1. HfZrO4 (space group Pc), F on O's site next to Sc on Hf's site, polar orthorhombic phase, Hf and Zr in alternate (001) planes, charge -2, on the O site with 2 Zr at 2.04 to 2.16 Å and 1 Hf at 2.13 Å: r2SCAN (remark: such values missed their lab check) initial-state O 1s binding-energy shift from the perfect crystal (one atom 3.2 Å from the defect's centre, the higher in value of 2 sorts there) -0.19 eV, initial-state O 1s binding-energy shift from the perfect crystal (one atom 3.3 Å from the defect's centre) -0.16 eV, initial-state O 1s binding-energy shift from the perfect crystal (one atom 3.6 Å from the defect's centre) -0.21 eV, initial-state O 1s binding-energy shift from the perfect crystal (mean over 2 atoms 3.8 Å from the defect's centre) -0.34 eV, initial-state O 1s binding-energy shift from the perfect crystal (one atom 5.8 Å from the defect's centre) -0.42 eV
2. hexagonal La2O3 (space group P-3m1), Y on La's site next to interstitial O, charge +2, on the O site with 4 La at 2.37 to 2.45 Å: r2SCAN (remark: such values missed their lab check) initial-state O 1s binding-energy shift from the perfect crystal (mean over 2 atoms 3.8 Å from the defect's centre) 0.30 eV, initial-state O 1s binding-energy shift from the perfect crystal (mean over 2 atoms 5.3 Å from the defect's centre) 0.36 eV
3. monoclinic hafnium oxide (space group P2_1/c), S_{O}–Ba_{Hf} center, q = +2, 3-fold coordinated O site, host O–Hf bond lengths 2.04–2.14 Å: r2SCAN (remark: such values missed their lab check) initial-state O 1s binding-energy shift from the perfect crystal (one atom 1.7 Å from the defect's centre) 2.31 eV, initial-state O 1s binding-energy shift from the perfect crystal (one atom 1.8 Å from the defect's centre) 2.24 eV, initial-state O 1s binding-energy shift from the perfect crystal (one atom 3.1 Å from the defect's centre) 0.81 eV, initial-state O 1s binding-energy shift from the perfect crystal (one atom 3.2 Å from the defect's centre, the lower in value of 2 sorts there) -0.02 eV, initial-state O 1s binding-energy shift from the perfect crystal (one atom 3.2 Å from the defect's centre, the higher in value of 2 sorts there) 1.12 eV, initial-state O 1s binding-energy shift from the perfect crystal (one atom 3.3 Å from the defect's centre) 0.75 eV
4. cubic Sc2O3 (space group Ia-3), vacancy of Sc next to interstitial H, charge 0, on the Sc site with 6 O at 2.08 to 2.16 Å: r2SCAN (remark: such values missed their lab check) initial-state O 1s binding-energy shift from the perfect crystal (one atom 1.5 Å from the defect's centre) 0.75 eV, initial-state O 1s binding-energy shift from the perfect crystal (one atom 1.9 Å from the defect's centre) -0.42 eV, initial-state O 1s binding-energy shift from the perfect crystal (mean over 2 atoms 2.6 Å from the defect's centre, the lower in value of 2 sorts there) -0.66 eV, initial-state O 1s binding-energy shift from the perfect crystal (one atom 2.6 Å from the defect's centre, the higher in value of 2 sorts there) -0.56 eV, initial-state O 1s binding-energy shift from the perfect crystal (one atom 3.4 Å from the defect's centre) 2.77 eV, initial-state O 1s binding-energy shift from the perfect crystal (one atom 3.7 Å from the defect's centre, the lower in value of 2 sorts there) -0.04 eV